DFT results

| Formula | Space group | Theory | Calculated band gap [eV] |
|---|---|---|---|
| radium oxide | P6_3/mmc | HISS | 4.0 |